Calculated properties

Calculations on a Ga atom (bonded to 4 O at 1.80 to 1.87 Å) (the higher in coupling of 2 such) in a-GaZnO (Ga:Zn = 1:1) (defect-free, quenched sample 7) with HSE06 on r²SCAN geometries (remark: such values missed their lab check; a learned potential made the glass) yield a C_Q(⁷¹Ga) of -12.6 MHz.
With optB88-vdW//rev-vdW-DF2, we obtain for the reaction Al(C2H5)3* → Al(C2H5)2* + C2H5* on Al/Ni-terminated NiAl(110) precovered with 3.2 C2H5 per nm² (0.94 nm² cell) (remark: the same calculation in rev-vdW-DF2 missed its lab check on clean surfaces' barriers; the saddle has no imaginary mode on a rigid slab; any barrier to entering the layer is left out) a transition-state level on the energy profile, with the gas-phase reactant as zero of -0.88 eV.
With PBEsol ΔSCF on r²SCAN+rVV10 geometries, we obtain for a surface Hf atom (bonded to 6 O, and to Cl of the adsorbate; 1.9 Å below the adsorbate-free surface's top heavy atom; one of 2 alike) beside reacted Si2Cl6 (split into Cl4Si2 (on O) and 2 × Cl (on Hf)) on hydroxylated monoclinic HfO2(-111), with 2.3 terminal OH, 2.3 bridging OH and 2.3 H2O per nm² (coverage 0.76 per nm²) (remark: its lab check passed, but had no case like this; its calibration, in a metal, may not carry over; other products may be lower; less sure for a transition metal in a compound) an EB(Hf 4f7/2) (adsorbate-free surface E_vac = 0, calibrated to one experimental line) of 20.59 eV.
With RPBE ΔSCF on r²SCAN+rVV10 geometries, we obtain for a C atom (in C13H17HfO; bonded to 3 H and O) of reacted Hf(MeCp)2Me(OMe) (split into C13H17HfO (on Mo and O) and CH3 (on Mo)) on O(2×1)/Mo(110) with threefold-hollow adsorption at θ_O = 0.5 (coverage 0.55 per nm²) (remark: its lab check passed, but had no case like this; other products may be lower) a C 1s binding energy (referenced to the Fermi level, calibrated to one measured line) of 286.11 eV.
With transition-state theory with Eckart tunneling on r²SCAN-D4//ωB97X-D3(BJ), we obtain for the gas-phase ligand exchange Ti(CH3)2Cp2 + Si2H6 → TiH(CH3)Cp2 + CH3SiH2SiH3 (remark: not checked against measurements) a log10 of the high-pressure-limit rate constant (cm³ molecule⁻¹ s⁻¹) at 100 °C of -31.9, a log10 of the high-pressure-limit rate constant (cm³ molecule⁻¹ s⁻¹) at 200 °C of -28.5, a log10 of the high-pressure-limit rate constant (cm³ molecule⁻¹ s⁻¹) at 300 °C of -26.2 and a log10 of the high-pressure-limit rate constant (cm³ molecule⁻¹ s⁻¹) at 400 °C of -24.6.
Calculations on Al-site Ti at the commensurate RuAl(110)/TiN(111) heterointerface, N-terminated on the TiN side (one solute atom per 1.64 nm², matched at 13:21 surface cells, rotated by 11.3°, TiN strained by 1.7% and -1.2%) with PBEsol (remark: the same calculation in r2SCAN missed its lab check; an idealized interface, with no sites tried inside the TiN) yield an effect of solute on work of separation, per solute atom, Rice-Wang (positive = cohesion-enhancing, negative = embrittling), RuAl-side fracture surface carrying the solute of 0.81 eV.
With r²SCAN ΔSCF on r²SCAN+rVV10 geometries, we obtain for an N atom (bonded to C and W) of intact adsorbed W(NtBu)2(NMe2)2 on bare cubic TaN(100), distorted (coverage 0.65 per nm²) (remark: its lab check passed, but had no case like this; the thin slab distorts; the surface is metastable, as it has a lower form; the slab is probably too thin, so it may be 0.4 eV off; at best metastable, as a reacted form is lower; a bond of the surface opens) a N 1s binding energy (referenced to the Fermi level, calibrated to one measured line) of 396.88 eV, a N 1s BE shift from the substrate signal of -1.54 eV, an initial-state component of the N 1s binding energy shift with respect to the substrate line of -1.71 eV and a final-state component of the N 1s CLS (referenced to the substrate line) of 0.17 eV.
Calculations on diffusion of nitrogen in bulk tungsten with PBEsol (remark: the same calculation in r2SCAN missed its lab check) yield an interstitial N hop barrier of 0.76 eV.
Calculations on the H–Nb complex (H_i–Nb_Zr) in monoclinic zirconium oxide (charge +1, spin 1/2, about C1 symmetry, nucleus: Zr with 7 O at 2.05 to 2.26 Å, 3.41 Å from the atom with the most spin) with HSE06 (remark: hardly checked against measurements for such a metal; the isotropic part lacks core polarization) yield a b(⁹¹Zr) (axial hf coupling, A∥ = a + 2b) of 0.50 MHz.
With r²SCAN, we obtain for an O atom (bonded to 4 Zn; 3.96 Å from the defect) at an O vacancy (charge 0; the missing O was bonded to 5 Zn; nearest metals Zn at 1.9 Å, Zn at 2.0 Å, Zn at 2.1 Å, Zn at 2.4 Å and Zn at 2.6 Å) in a-GaZnO (Ga:Zn = 1:5) (remark: not checked against measurements; a learned potential made the glass; with the core hole its sign may differ) an initial-state O 1s core-level binding energy shift relative to the O average in the defect-free film of 0.28 eV and an O 1s binding energy shift in the initial-state approximation, relative to the same atom without the defect of -0.07 eV.
Calculations on the aqueous oxidation of the Si-Si bond of SiHF-Si on an edge of a ten-atom cage cut from silicon and capped with H, as on a (100) face (a cluster model of silicon) by ClO⁻ (3 further explicit waters, etchant at 1 mol/L, multistep oxidation) with LC-ωPBE-D3(BJ)/SMD//B3LYP-D4 (remark: this method missed its lab check; the change with temperature is unreliable; only the oxidant's O transfer was searched, and its Cl transfer may be much faster) yield a log10 of the pseudo-first-order Eyring rate constant per bond in s⁻¹ at 80 °C and 1 mol/L etchant of 4.3.
Calculations on the reaction Si-O + NH3 → Si-NH2 + H-O of one molecule with one Si-O bond in amorphous ZrSiO4 (at one 1.64 Å bond picked as typical, with the attacked Si bonded to 4 O, and the leaving O to 1 Si and 2 Zr at angles of 113° and 132° to the bond, at the transition state) with r²SCAN+rVV10 (remark: a learned potential made the glass; other bonds change too) yield a q_Bader(attacked Si) of 3.20 e, a net atomic charge of the leaving O from Bader analysis of -1.48 e, an AIM charge on the nitrogen atom from the reactant molecule of -1.44 e and a QTAIM charge of the transferred H atom of 0.64 e.
With r²SCAN+rVV10, we obtain for Cr-substituted polar orthorhombic Hf0.5Zr0.5O2 with Cr on 12.5% of cation sites and 3.12% of the O sites vacant to compensate it (stress-free, one quasi-random Hf14Zr14Cr4O62 cell, uniform polarization reversal with oxygen crossing the cation planes, through Pbcm) a mean anion travel with respect to the cation sublattice of 0.808 Å and a path-averaged effective charge of an anion of -2.05 e.
With r²SCAN+rVV10, we obtain for rutile TiO2 with 1 Ti replaced by Ga and 1 interstitial lithium in a supercell of 16 formula units (lowest arrangement found, stress-free, space group Cm, the ideal rutile cell's axes a ≤ b) (remark: this method missed its lab check; the rutile cell can't hold a distortion that may lower it; undoped rutile TiO2 comes out much too soft) a frequency of the soft mode polarized along a of 103 cm^-1, a b-axis soft-mode frequency of 79 cm^-1, a frequency of the c-polarised soft phonon of 96 cm^-1, a ratio of the soft-mode dielectric strength to the ionic permittivity along a of 0.12, a Δε_soft/ε_ion along b of 0.15 and a fractional soft-mode contribution to ε_ion along c of 0.20.
With r²SCAN, we obtain for Pd migration by the vacancy mechanism in AuAl2 in Fm-3m (on Al's site, paired with a vacancy of Al) (remark: not checked against measurements) a solute–vacancy binding energy (positive = attractive) of 0.55 eV.
Calculations on the reaction Ni(CH2CHCH2)2* → Ni(CH2CHCH2)* + CH2CHCH2* on Si-terminated NiSi2(111) precovered with 5.2 CH2CHCH2 per nm² (1.15 nm² cell) with harmonic transition-state theory on rev-vdW-DF2 (remark: this method missed its lab check on clean surfaces' barriers; the surface itself rearranges; it may split as it lands; the layer has a lower arrangement that the search missed; the layer rearranges into a higher form than its reference, and a lower one may exist; the search may have missed a lower arrangement of the layer; may be too fast, as any rise to the separated fragments isn't counted) yield a decadic logarithm of the forward rate coefficient in s⁻¹ at 200 °C of 1.4, a decadic logarithm of the forward rate coefficient in s⁻¹ at 300 °C of 2.9 and a decadic logarithm of the forward rate coefficient in s⁻¹ at 400 °C of 4.0.
Calculations on the B–As complex (B_C–As_Si) in 4H-silicon carbide (4H polytype, charge +1, spin 1/2, on the quasi-cubic site of C and the quasi-cubic site of Si, about C1 symmetry, nucleus: Si with 3 C at 1.87 to 1.91 Å and 1 B at 1.98 Å, 1.98 Å from the atom with the most spin) with HSE06 (remark: probably depends on the cell's size; the isotropic part lacks core polarization) yield a ²⁹Si principal hyperfine coupling constant (smallest in magnitude) of 16.1 MHz, a ²⁹Si principal hyperfine coupling constant (intermediate in magnitude) of 17.9 MHz and a silicon-29 hyperfine interaction along the principal axis of strongest coupling of -20.5 MHz.
With r²SCAN, we obtain for InAs (F-43m) with Sb replacing 3.12% of the As atoms (5.6×10²⁰ cm⁻³) (periodic array of neutral dopants, at the undoped r2SCAN+rVV10 lattice, no spin-orbit coupling) (remark: not checked against measurements) an electron–dopant scattering potential (rms matrix element × cell volume) for states 0.90 Å⁻¹ apart and 1.27 eV from the band edge of 61 eV Å³.
Calculations on the fragmentation of surface-bound Co(CO)3(NO) into Co(CO)3 and NO adsorbates on Si-terminated CoSi2(111) after preadsorption of 5.4 × 10¹⁴ Co atoms/cm² (1.12 nm² cell) with harmonic transition-state theory on rev-vdW-DF2 (remark: this method missed its lab check on clean surfaces' barriers; an adsorbed state may be short-lived; it may split as it lands; may be too fast, as any rise to the separated fragments isn't counted) yield a decadic logarithm of the forward rate coefficient in s⁻¹ at 200 °C of 5.4, a decadic logarithm of the forward rate coefficient in s⁻¹ at 300 °C of 6.8 and a decadic logarithm of the forward rate coefficient in s⁻¹ at 400 °C of 7.8.
With rev-vdW-DF2 on r²SCAN+rVV10 geometries, we obtain for the reaction Si-O + H2 → Si-H + H-O of one molecule with one Si-O bond in amorphous SiO2 (densified) (at one 1.65 Å bond picked for a low transition state, with the attacked Si bonded to 4 O, and the leaving O to 2 Si at an angle of 123° to the bond) (remark: barely checked against measurements; the glass is a bond-switching model; probably about 0.2 eV too low, to judge by coupled cluster on molecules) a relative TS energy ΔETS (w.r.t. the gas-phase reactant and guest-free glass) of 1.80 eV and an activation energy Ea from the lowest-energy pre-reaction state at the bond of 1.71 eV.
Calculations on the etch step SOCl2(g) → Cl (on 1 Zn) + SOCl (on 1 S) (SOCl2 breaking its S-Cl bond) on clean zincblende ZnS(110) (1.22 nm² cell) with r²SCAN+rVV10 (remark: the saddle may be that of another motion) yield a ΔZPE of activation from the adsorbed state of -0.02 eV and a zero-point vibrational energy correction to the TS energy, with separated reactants as the zero of energy of 0.00 eV.
Calculations on an O atom (bonded to 2 In and 1 Ga at 1.89 to 2.19 Å) in a-InGaO (In:Ga = 1:2) (defect-free, quenched sample 5) with HSE06 on r²SCAN geometries (remark: such values missed their lab check; a learned potential made the glass) yield a ¹⁷O C_Q of 4.02 MHz.
With HSE06, we obtain for Ag on the Al site in aluminum nitride (net spin 1 μB at charge -1 and 0 μB at charge -2) (remark: the carrier changes its orbital on the way; from an extrapolated curve; such barriers missed their lab check, and real ones can be far lower) a classical hole capture barrier at charge -2 from the configuration coordinate diagram of 1.08 eV.
With transition-state theory with Eckart tunneling on r²SCAN-D4//ωB97X-D3(BJ), we obtain for Co(CH2CHCH2)(CO)3 + CH3CH(CH3)OH → Co(CH3CH(CH3)O)(CO)3 + CH3CHCH2 (protonolysis, gas phase) (remark: the same calculation in ωB97M-V missed its lab check on rates; needs a change of spin, so may be far slower; another path, which needs no crossing of spins, may set the rate) a log10 of the high-pressure-limit rate constant (cm³ molecule⁻¹ s⁻¹) for the triplet pathway at 100 °C of -32.9, a log10 of the high-pressure-limit rate constant (cm³ molecule⁻¹ s⁻¹) for the triplet pathway at 200 °C of -28.9, a log10 of the high-pressure-limit rate constant (cm³ molecule⁻¹ s⁻¹) for the triplet pathway at 300 °C of -26.3 and a log10 of the high-pressure-limit rate constant (cm³ molecule⁻¹ s⁻¹) for the triplet pathway at 400 °C of -24.4.